Computed values

Pt4Cu3 (R3) / MEAM (force field) / bulk modulus B 203 GPa
ZrW2MoC4 (C2/m, monoclinic) / MACE-MPA-0 (machine-learned potential) / bulk modulus B 283 GPa
Zr5Ta (P-62m, hexagonal) / SevenNet-0 (machine-learned potential) / bulk modulus B 104 GPa
YTlSeTe (P-6m2, hexagonal) / PBEsol / bulk modulus B 40 GPa
ZrCrAs (Pnma, orthorhombic), at the lattice parameters of ZrCrP / PBEsol / bulk modulus B 233 GPa
Sr5PbTe6 (P-31m) / PBEsol / bulk modulus B 36 GPa
TaOsAgO6 (P312, trigonal) / MACE-MPA-0 (machine-learned potential) / bulk modulus B 60 GPa
ZrCuAl (P-62m) / r²SCAN / bulk modulus B 133 GPa
Y3CoC4 (C2/m), on the lattice of Ca3CoC4 / r²SCAN / bulk modulus B 78 GPa
BaLaTi2N5 (P4/mmm, tetragonal), at the lattice parameters of BaLaTi2O5 / PBEsol / bulk modulus B 191 GPa
ordered Ba0.25Ca0.75S (Cmmm, orthorhombic) / HSE06 / bulk modulus B 55 GPa
MoCo (Pnma) / r²SCAN / bulk modulus B 273 GPa
La2ZnSi (P4/mmm, tetragonal) / SevenNet-0 (machine-learned potential) / bulk modulus B 50 GPa
CaAu4Hg2 (I4/mmm, tetragonal) / PET-OMAD-S (machine-learned potential) / bulk modulus B 96 GPa
Sr2IrPt3In4 (P-4m2, tetragonal) / PBEsol / bulk modulus B 94 GPa
SiZr2N (Immm, orthorhombic) / MACE-MPA-0 (machine-learned potential) / bulk modulus B 177 GPa